{"formula": "Zr4Ir", "sg": "I4/m", "xc": "r2SCAN", "electric field gradient V_zz at Ir [×10²¹ V/m²]": 9.89, "EFG asymmetry (Ir)": 0.00}
{"formula": "CoNi2IrAl4", "sg": "R-3m", "xc": "r2SCAN", "electric field gradient V_zz at Ir [×10²¹ V/m²]": 1.49, "EFG asymmetry (Ir)": 0.00, "size of the Ir NMR quadrupolar coupling C_Q [MHz]": 29.4, "highest ν_NQR(Ir) [MHz]": 14.7}
{"formula": "YPt2Al2", "sg": "I4/mmm", "xc": "r2SCAN", "electric field gradient V_zz at Pt [×10²¹ V/m²]": -14.3, "EFG asymmetry (Pt)": 0.00}
{"formula": "Ba2NiAu6Ge", "sg": "R-3m", "xc": "r2SCAN", "electric field gradient V_zz at Au [×10²¹ V/m²]": -29.3, "EFG asymmetry (Au)": 0.12, "size of the Au NMR quadrupolar coupling C_Q [MHz]": 388, "highest ν_NQR(Au) [MHz]": 194}